First-principles data

1. AgPS in Pnma, #62: DFT-HSE06 calculated E_gap 0.86 eV
2. Zn2LaSi2 in P4/mmm, #123: DFT-r2SCAN calculated E_gap 0.00 eV
3. CsY2TlSe4 in P-6m2, +0.5% uniaxial strain along [0001]: DFT-HSE06 calculated E_gap 2.36 eV
4. Ti6InBi in P-6m2: r²SCAN+SOC calculated E_gap 0.00 eV
5. ScNb4Cu in P4/mmm, #123, constrained to the ScZr4Cu lattice: DFT-HSE06 calculated E_gap 0.00 eV
6. orthorhombic cadmium stannate, uniaxial strain ∥ [001]: +2.25%: GW (G0W0@HSE06) calculated E_gap 2.10 eV
7. Ti3Ir2ZnGaAl2 in Amm2: DFT-HSE06 calculated E_gap 0.00 eV
8. ordered In0.2Ga0.2Al0.6As in R3m, #160, constrained to the InGaAl3P5 lattice: DFT-HSE06 calculated E_gap 1.34 eV
9. layered LiMoO2 in R-3m, #166, under 4 GPa pressure: DFT-r2SCAN calculated E_gap 0.00 eV
10. Sr2NH in P-3m1, on the lattice of Ba2NH: GW (G0W0@r²SCAN) calculated E_gap 2.47 eV
11. germanium nitride (Ge3N4) in P31c, #159: DFT (LDA) calculated E_gap 2.32 eV
12. Ti6In2N in P-3m1, on the lattice of Ti6Al2N: HSE12s calculated E_gap 0.00 eV
13. ZnSiN2 in I-42d: CAM-B3LYP calculated E_gap 7.86 eV
14. TiSn2Se6 in C2/m, on the lattice of ZrSn2Se6: optB88-vdW calculated E_gap 0.00 eV
15. CsHgInBr6 in P312, #149: DD-PBE0 calculated E_gap 4.64 eV
16. Nb6CN5 in P-6m2: vdW-DF-cx calculated E_gap 0.00 eV
17. HfZrBi in I4/mmm: DFT-HSE06 calculated E_gap 0.00 eV
18. Ga3BP4 in Amm2, #38: M08-SO calculated E_gap 3.35 eV
19. Cu4Sn in I4/m, #87, ε_biax = +1.6% in the (001) plane: optB88-vdW calculated E_gap 0.00 eV
20. TiW3 in P2/m: PBEsol+DMFT calculated E_gap 0.00 eV
21. MgHg2ZnTe4 in R3m: TASK calculated E_gap 0.88 eV
22. Al2PSb in R3m: HISS calculated E_gap 1.22 eV
23. Hf2SiAsTe2 in P-4m2, #115: DFT-r2SCAN calculated E_gap 0.00 eV
24. Re2CoZn in P4mm, #99: HSEsol calculated E_gap 0.00 eV